Compound  Symmetry  Method  Log moment slope with log volume  Hydrostatic bulk modulus [GPa]
Ba₄Fe₃O₁₀  I4/mmm, #139  r2SCAN+U  0.21  121